According to transition-state theory on r²SCAN+rVV10 (no better than guessing on published processes), the initial uptake of RuO4 after the inhibitor hexafluoroacetylacetone (enol) (100 Pa; a layer with a one-molecule gap in each cell wherever it stays) on clean Ru(0001) vs. amorphous SiO$_2$ with 4.1 OH/nm² (partial pressure of the precursor: 10 Pa) (remark: this method missed its lab check on sticking probabilities; first steps on ideal surfaces, not a film's selectivity; one patch of a glass that a learned potential made; the limits are for a further step that takes 1 s or no time; the slab has a lower form; this approach missed its lab check on selectivity; uptake on Ru(0001) may be too high) has a lower bound on log10(r$_{uptake}$ on Ru(0001) / r$_{uptake}$ on SiO$_2$) at 150 °C of 11.3, a lower bound on log10(r$_{uptake}$ on Ru(0001) / r$_{uptake}$ on SiO$_2$) at 250 °C of 10.0, a lower bound on log10(r$_{uptake}$ on Ru(0001) / r$_{uptake}$ on SiO$_2$) at 350 °C of 9.1, an upper limit of the common logarithm of the uptake rate on Ru(0001) divided by that on SiO$_2$, 150 °C of 23.4, an upper limit of the common logarithm of the uptake rate on Ru(0001) divided by that on SiO$_2$, 250 °C of 22.0 and an upper limit of the common logarithm of the uptake rate on Ru(0001) divided by that on SiO$_2$, 350 °C of 21.1.